Computed values

According to PBEsol on HSE06 geometries, a Sc-for-Hf substitution neighboring a C-for-O substitution (Sc_Hf–C_O) in polar orthorhombic hafnium dioxide [Pca2₁] (charge 0, spin 1/2, on the O site with 3 Hf at a mean 2.10 Å, about C1 symmetry, nucleus: Sc with 6 O at 2.05 to 2.31 Å and 1 C at 2.21 Å, part of the defect, 2.21 Å from the atom with the most spin) (remark: transition-metal guests' couplings missed their lab check; this charge is never the stable one; the electron may be partly the host's own) has an isotropic ⁴⁵Sc hyperfine coupling constant A_iso of -2.75 MHz and a b(⁴⁵Sc) (where A∥ = a + 2b) of 2.28 MHz.
According to DD-PBE0 on HSE06 geometries, a Sc-for-Si substitution neighboring a Be-for-Si substitution (Sc_Si–Be_Si) in 4H-carborundum [P6₃mc] (4H polytype, charge -2, spin 1/2, on the hexagonal site of Si and the quasi-cubic site of Si, about Cs symmetry, nucleus: Sc with 5 C at 2.10 to 2.79 Å, part of the defect, 2.11 Å from the atom with the most spin) (remark: transition-metal guests' couplings missed their lab check) has an isotropic ⁴⁵Sc hyperfine coupling constant A_iso of 77.6 MHz and a b(⁴⁵Sc) (where A∥ = a + 2b) of 31.3 MHz.
At the DD-PBE0 on HSE06 geometries level, a Sc-for-Hf substitution neighboring a La-for-Zr substitution (Sc_Hf–La_Zr) in hafnium zirconate (HfZrO₄) [Pc] (polar orthorhombic phase, Hf and Zr in alternate (001) planes, charge -1, spin 1/2, about C1 symmetry, nucleus: Sc with 7 O at 2.03 to 2.40 Å, part of the defect, 2.09 Å from the atom with the most spin) (remark: transition-metal guests' couplings missed their lab check; this charge is never the stable one) shows an isotropic ⁴⁵Sc hyperfine coupling constant A_iso of -15.4 MHz and a b(⁴⁵Sc) (where A∥ = a + 2b) of 1.13 MHz.